According to r2SCAN, CaZnGeO4 in Cmcm has a hole mass along the a-axis of 1.3 m_0 and a hole effective mass along [001] of 4.0 m_0. According to r2SCAN+rVV10, scandium telluride (Sc₂Te₃) in Fddd has a hole effective mass along [001] of 0.31 m_0, a hole effective mass along b of 0.33 m_0 and a hole mass along the a-axis of 0.33 m_0. At the r2SCAN level, Na2CaF4 in I41/amd shows a hole effective mass mh* in the (001) plane of 3.6 m_0 and a hole effective mass along [001] of 11 m_0. At the r2SCAN level, Ba₃MgTiWO₉ in P6₃mc shows a hole effective mass mh* in the (001) plane of 3.2 m_0 and a hole effective mass along [001] of 3.6 m_0. At the r2SCAN+rVV10 level, rubidium palladium antimonide (Rb₂PdSb₂) in Cmcm shows a hole effective mass along [001] of 0.84 m_0, a hole mass along the a-axis of 1.5 m_0 and a hole effective mass along b of 4.7 m_0. At the r2SCAN+rVV10 level, C12H16CdN2O8 in C2/m shows a hole effective mass along [001] of 2.7 m_0 and a hole effective mass along b of 19 m_0. At the r2SCAN+rVV10 level, barium strontium lead bromide (BaSr₂PbBr₈) in Pmmm shows a hole mass along the a-axis of 0.95 m_0, a hole effective mass along [001] of 0.97 m_0 and a hole effective mass along b of 1.3 m_0. According to r2SCAN, Sr3(SeO3)2Cl2 in C2 has a hole effective mass along [001] of 1.6 m_0. According to r2SCAN, tungsten oxide (WO₃) in P-42₁m has a hole effective mass mh* in the (001) plane of 1.1 m_0. According to r2SCAN+rVV10, OsBr₆F₂ in P2₁/c has a hole mass 15° off the bc-plane normal of 1.1 m_0 and a hole effective mass along b of 1.8 m_0. At the r2SCAN level, perovskite CuSeO3 in Pnma shows a hole effective mass along b of 1.8 m_0, a hole mass along the a-axis of 3.2 m_0 and a hole effective mass along [001] of 5.3 m_0. At the r2SCAN level, cerium titanium nitride (Ce₃Ti₂N₆) in I4/mmm shows a hole effective mass mh* in the (001) plane of 14 m_0. According to r2SCAN, HoPaN₂Se in I4mm has a hole effective mass mh* in the (001) plane of 0.58 m_0 and a hole effective mass along [001] of 1.1 m_0. According to r2SCAN, Ca₃Cu₂O₄F₂ in I4/mmm has a hole effective mass mh* in the (001) plane of 0.33 m_0. At the r2SCAN+rVV10 level, WMoTe₃Se in P3m1 shows a hole effective mass mh* in the (001) plane of 0.51 m_0. At the r2SCAN+rVV10 level, C₄H₆N₆O₃ in C2/c shows a hole band mass in a direction inclined at 16° to [100] of 2.6 m_0, a hole effective mass along b of 10 m_0 and an effective mass of holes at 16° to the ab-plane normal of 36 m_0. According to r2SCAN, Ac₂O(CN₂)₂ in C2/c has a hole effective mass along b of 0.85 m_0, an effective mass of holes at 5° to the ab-plane normal of 2.8 m_0 and a hole band mass in a direction inclined at 5° to [100] of 10 m_0. According to r2SCAN+U+rVV10, K2MnBr4Cl2 in I4/mmm has a hole effective mass mh* in the (001) plane of 0.70 m_0. According to r2SCAN+rVV10, K3FeSe3 in P21/c has a hole effective mass along b of 6.4 m_0, a hole band mass in a direction inclined at 15° to [100] of 14 m_0 and an effective mass of holes at 15° to the ab-plane normal of 17 m_0. At the r2SCAN+rVV10 level, CsAt₂F in P4/mmm shows a hole effective mass mh* in the (001) plane of 0.80 m_0 and a hole effective mass along [001] of 2.3 m_0. At the r2SCAN level, Ta₂O₃(SO₃)₂ in P2₁/c shows a hole band mass in a direction inclined at 5° to [100] of 5.5 m_0, a hole effective mass along b of 8.2 m_0 and an effective mass of holes at 5° to the ab-plane normal of 18 m_0. At the r2SCAN+rVV10 level, Sr₃B₂Se₆ in C2/c shows a mh* along [10−1] of 0.71 m_0, a hole effective mass along b of 1.1 m_0 and a hole eff. mass (25° from [101]) of 33 m_0. At the r2SCAN level, Pb₃O(OH)₂I₂ in C2/m shows a hole effective mass along b of 0.84 m_0, a hole band mass in a direction inclined at 6° to [100] of 3.7 m_0 and an effective mass of holes at 6° to the ab-plane normal of 9.1 m_0. According to r2SCAN, SbPO₄ in Cmcm has a hole mass along the a-axis of 0.38 m_0, a hole effective mass along [001] of 0.78 m_0 and a hole effective mass along b of 4.5 m_0.